{"compound": "W4Mo", "space_group": "Fmmm, No. 69", "method": "DFT-PBEsol", "density of states within about 0.2 eV of the Fermi level [states/eV per atom]": 0.475}
{"compound": "InSb3Se3Te3", "space_group": "P1, No. 1", "system": "neutral point defect Se_Sb (site 3 of 3), 30 atoms per supercell, pure elements as reference", "method": "PBE+D3", "defect formation energy [eV]": 1.11}
{"compound": "Fe3Ge(111)", "space_group": "Pm-3m, No. 221", "system": "thickness t = 4.1 Å", "method": "DFT-PBEsol", "surface energy [J/m²]": 1.89}
{"compound": "Zn2SeS", "space_group": "P3m1, No. 156", "method": "revPBE", "calculated widest gap near the Fermi level [eV]": 1.611, "calculated gap between filled and empty levels [eV]": 1.611}
{"compound": "W2SSe3", "space_group": "P3m1", "system": "neutral Se vacancy (site 3 of 3), 24-atom cell, from the pure elements", "method": "PET-OMat-S (machine-learned potential)", "remark": "doubtful: it includes the strain energy of another functional's geometry", "defect formation energy [eV]": 2.69}
{"compound": "PdNiGe2", "system": "(100) film, about 9 Å thick (on the ordered crystal's own axes), with Co for the outermost Ni", "method": "DFT-r2SCAN", "work function [eV]": 4.67}
{"compound": "Ti2Ag", "space_group": "I4/mmm", "system": "(001) surface, 11.8 Å film", "method": "PET-OMat-S (machine-learned potential)", "surface energy [J/m²]": 2.51}
{"compound": "Si3C2Ge(100)", "space_group": "I-4m2, No. 119", "system": "thickness t = 9.8 Å", "method": "DFT-PBE", "remark": "doubtful: it includes the strain energy of another functional's geometry", "surface energy [J/m²]": 0.92}
{"compound": "TiNbSi4", "space_group": "F222, No. 22", "method": "DFT (LDA)", "energy of formation [eV per atom]": -0.66}
{"compound": "ScNbC2", "space_group": "R-3m", "system": "neutral C vacancy, under -0.5% of biaxial strain in the (0001) plane ({111} on the underlying cubic axes), 28-atom cell", "method": "DFT-PBE", "density of states within about 0.4 eV of the Fermi level [states/eV per atom]": 0.241}
{"compound": "Nb6AsP5", "space_group": "Imm2", "system": "(010) surface, 5.0 Å film", "method": "DFT-r2SCAN", "remark": "doubtful: it includes the strain energy of another functional's geometry", "surface energy [J/m²]": 2.92}
{"compound": "ScAlN2", "space_group": "P3m1, No. 156", "system": "point defect O_N (site 2 of 6), 1 out of 18", "method": "DFT-PBEsol", "calculated widest gap near the Fermi level [eV]": 3.029, "calculated gap between filled and empty levels [eV]": 0.000}